rev-vdW-DF2 gives the band of the scissor of BH2 bonded to Si (one mode per cell) at the reacting site after the step BH3(g) → BH2* + H* (at an adatom and the nearest rest atom (bare Si and bare Si)) on clean Si(111)-2×2 with adatoms (1.5 nm² cell) (remark: not checked against measurements; the product may have lower forms) an infrared intensity (per cell, field normal to the surface) of 5.3 km/mol. DFT (PBEsol) predicts that the band of the C-C stretch of CH3 bonded to C (mixed with the skeletal bend at Zn bonded to C and two O; one mode per cell) at the reacting site after the step O-H* + ZnEt2 → O-ZnEt* + C2H6 on (-111) facet of monoclinic HfO<sub>2</sub> hydroxylated to 2.3 terminal and 2.3 bridging OH sites per nm² (1.3 nm² cell) (remark: not checked against measurements; the product may have lower forms) has an infrared intensity (per cell, field normal to the surface) of 0.0 km/mol. rev-vdW-DF2 predicts that the band of the symmetric N-H stretch of weakly hydrogen-bonded NH2 bonded to Al (6 modes per cell) at the reacting site before the step N-H* + MoO2Cl2 → N-MoO2Cl* + HCl on AlN(10-10) with 1 ML NH<sub>2</sub> atop surface Al and 1 ML H atop surface N (one per site) (0.9 nm² cell) (remark: not checked against measurements) has an infrared intensity (per cell, field normal to the surface) of 1.1 km/mol. r2SCAN+rVV10 gives the band of the antisymmetric C-H stretch of CH3 bonded to O (5 modes per cell) at the reacting site after the step O-H* + Hf(OMe)4 → O-Hf(OMe)3* + MeOH on OH-terminated α-Al<sub>2</sub>O<sub>3</sub>(0001) with 15.3 bridging OH nm⁻² (1.4 nm² cell) (remark: not checked against measurements; the product may have lower forms) an infrared intensity (per cell, field normal to the surface) of 110 km/mol. DFT (PBEsol) predicts that the band of the Zn-O stretch of O bonded to Mo and Zn (mixed with the skeletal bend at Mo bonded to Cl and four O; one mode per cell) at the reacting site after the step O-H* + MoO2Cl2 → O-MoO2Cl* + HCl on OH-terminated wurtzite ZnO(0001) (5.6 bridging OH nm⁻²) (1.1 nm² cell) (remark: not checked against measurements; the slab has an unscreened polarization field; the product may have lower forms; rough, from few k-points) has an infrared intensity (per cell, summed over both in-plane directions) of 1.7 km/mol. DFT (PBEsol) gives the band of the torsion of OH bonded to Si (mixed with the bend of OH bonded to Hf; 2 modes per cell) at the reacting site after the step Hf-O-H* + SiCl4 → Hf-O-SiCl3* + HCl (earlier: HfCl4 binds at O-H and loses Cl as HCl, then H2O replaces the grafted group's Cl with OH, releasing HCl (three times)) on alpha-cristobalite SiO<sub>2</sub> (101) surface carrying 4.9 × 10¹⁴ single silanols/cm² (1.6 nm² cell) (remark: not checked against measurements; a dipole slope is far from the other methods'; the product may have lower forms; rough, from few k-points) an infrared intensity (per cell, summed over both in-plane directions) of 190 km/mol. rev-vdW-DF2 predicts that the band of the scissor of NH2 bonded to Si (4 modes per cell) at the reacting site after the step Mo(CO)6 → Mo(CO)5* + CO on β-Si3N4(0001) with 6.0 NH2 and 6.0 NH per nm² (1.5 nm² cell) (remark: not checked against measurements; the product may have lower forms) has an infrared intensity (per cell, field normal to the surface) of 73 km/mol. rev-vdW-DF2 predicts that the band of the Si-H stretch of SiH2 bonded to two Ge (the higher in wavenumber of 2 such; one mode per cell) at the reacting site before the step Cl* + H* → HCl(g) (with both atoms from the first of two neighbouring top atoms that aren't dimerised (SiH-Cl and SiH-H); each site atom also has an outer H) on otherwise H-covered Ge(001)-2×1, with its top layer of Si (2.6 nm² cell) (remark: not checked against measurements) has an infrared intensity (per cell, field normal to the surface) of 5.1 km/mol.